Task: estimate the rev-vdW-DF2 result for SiCl3 adsorbed on Co/Si-terminated CoSi(100) (remark: this method missed its lab check).
Answer: ΔE_form with HCl, SiH4 and H2 gases as the energy reference -3.85 eV